Formula	System	Method	Remark	Result
fluorine-terminated m-HfO₂(001) with a bridging F density of 7.6 nm⁻²	O atom (bonded to H and C; donating an H bond to O) of intact adsorbed HCOOH, areal coverage of 0.95 per square nanometer	r2SCAN+rVV10	one of several forms of this termination; the surface is metastable, as it has a lower form	bond length O-H 1.08 Å; bond length O-C 1.27 Å; hydrogen-bond length from H to its acceptor (donated to O) 1.39 Å; height above the adsorbate-free surface's top heavy atom 2.1 Å
amorphous SiO2 with 2.1 OSiMe3 and 2.1 OH per nm²	surface O atom (bonded to H and Si, and to Hf of the adsorbate; donating an H bond to O; 2.7 Å below the adsorbate-free surface's top heavy atom; one of 2 alike) beside intact adsorbed HfI4, coverage 0.69 per nm²	r2SCAN+rVV10	one small patch, and a learned potential made the glass; the surface is metastable, as it has a lower form	bond length O-H 0.99 Å; bond length O-Si 1.64 Å; bond length O-Hf (to the adsorbate) 2.39 Å; hydrogen-bond length from H to its acceptor (donated to O) 1.70 Å